[LDA] ordered CuIn₀.₇₅Ga₀.₂₅O₂ (space group #10), point defect Inᵢ⁰, supercell size: 32 atoms: calculated energy separation between the highest filled and lowest empty states = 0.000 eV
[MACE-MPA-0 (machine-learned potential)] CuCo₃Nb₂(110) surface (space group #40), 8.5 Å thick: E_surf = 2.38 J/m2
[SCAN+rVV10] CrRbSe₂(11-20) surface (space group #160), 3.8 Å thick: work function Φ = 3.52 eV
[PBEsol] BaMg2AgIn (space group I4mm), neutral Mg vacancy, 45-atom cell, from the pure elements: ΔE_f = 1.14 eV
[r²SCAN] SnS₂ (space group #141), point defect Ca_Sn, substitution level 1/8: substitution energy E_sub = -0.55 eV
[GAM] ordered In₀.₅Ga₀.₅F₃ (space group #148), point defect Cd_In, substitution level 1/4: total magnetization of the cell = 1 μ_B, maximum spin magnetic moment on a single atom = 0.108 μ_B
[PET-OMat-S (machine-learned potential)] FeMnLaSi₂(100) surface (space group #119), 7.9 Å thick: E_surf = 1.60 J/m2
[MGGAC] SnZr₃, (001)-cut slab, approx. thickness 10 Å, Pb instead of the outermost Sn: density of states within about 0.2 eV of the Fermi energy = 1.059 states/eV per atom
[r2SCAN+rVV10+SOC] Ga₂MgCa₅ (space group #69), point defect V_Ga⁰, supercell size: 32 atoms: density of states within about 0.4 eV of the Fermi energy = 0.823 states/eV per atom
[r²SCAN] YRhPdIn (space group F-43m), Au substituting for Rh, 1 in 8: unit cell dimension a = 6.704 Å, ⟨d_NN⟩ (dopant site, 8-fold coordination) = 2.946 Å, volume change per atom = 1.107 %
[r2SCAN+D3(BJ)-ATM] Li₂RbF₃(100) surface (space group #139), 3.9 Å thick: E_vac − E_VBM = 7.26 eV
[r²SCAN] Ru₂BaBP (space group #107), point defect Bᵢ⁰, supercell size: 25 atoms: density of states within about 0.4 eV of the Fermi energy = 0.461 states/eV per atom